DFT results

Compound  Symmetry  Case  Method  Calculated electronic band gap [eV]  observed
antimony trioxide  No. 164  -  HSE06@PBE  1.25  Sb2O3 (senarmontite, Fd-3m): band gap = 4.2 eV
Ga₂SSe  -  nanosheet  PBEsol+D3(BJ)-ATM+SOC  2.19  -
beta-FeP4  C2/c  -3% biaxial strain in the (001) plane  DFT (PBEsol)  0.86  unstrained FeP4 (monoclinic, P21/c): band gap = 0.32 eV (300 K, thermal gap, twice the resistivity activation energy, resistivity vs temperature)
Mg₂Sb₂Sr  No. 164  -  DFT (PBEsol)  0.86  -
ruthenium diphosphide  No. 58  using the RuAs₂ cell parameters  r²SCAN0  1.92  unstrained RuP2 (Pnnm): optical gap = 1.0 eV (298 K, approximate, sintered sample, diffuse reflectance)
STeW  No. 187  ε_[11-20] = +2.4%, uniaxial  optB88-vdW  0.00  -
tin dioxide  No. 186  (0001) biaxial strain, ε = +4.5%  LDA (VWN)  0.44  SnO2 (phase not stated): band gap = 3.5 eV (approximate value, undoped n-type)
hexagonal yttrium orthoaluminate  -  -  GW (G0W0 from PBE)  5.40  -
Ba₃O₉Ti₂Zr  No. 99  uniaxially strained by +2.4% along [100], zero transverse strain  rev-vdW-DF2  1.78  -
Li2KInF6  Fm-3m  -  DFT (PBEsol)  4.45  -
eitelite C₂MgNa₂O₆  -  at 7.5 GPa  DFT (PBEsol)  4.50  -
GeMg₂O₆Si  No. 9  ε_[010] = +2.4%, uniaxial  HSE06@PBE  5.49  -
rock-salt erbium antimonide  -  (111) biaxial strain, ε = +1%  DFT (PBE)  0.00  -
AgCu₃Ni₂Sn₂  No. 38  +3% equibiaxial strain in (010), other strain components zero  DFT (PBE)  0.00  -
Ag₃In₃Sn₂  No. 25  at 1 GPa  DFT (LDA)  0.00  -
hcp Ru  P63/mmc  -0.8% biaxial strain in the (10-10) plane  RPBE  0.00  unstrained Ru (hexagonal, P63/mmc): band gap = 0 eV (a metal, no gap)
SnGeO4  P21/c  +1.6% biaxial strain in the (001) plane  GW (G0W0 from PBE)  1.50  -
ZrAsBr  -  sheet, +1% biaxial strain in its plane  GLLB-SC  3.10  -
B₅InN₆  No. 187  -  rVV10  0.00  -
zinc-blende GeSi  -  -  hybrid DFT (HSE06)  1.19  Si0.5Ge0.5 (alloy, amorphous): optical gap = 1.43 eV (film, hydrogenated a-Si,Ge:H, about 50 at.% Ge, magnetron sputtered, Tauc plot)
CoMnO₂  No. 141  -  AM05  0.00  -
BiCsNb₂O₇  No. 123  -  HSE06@PBE  3.48  -
rhodochrosite (MnCO3)  R-3c  spins ferromagnetic  rSCAN  3.50  -
Al4As3Sb  R3m  +2.4% biaxial strain in the (10-10) plane  DFT (LDA)  0.27  -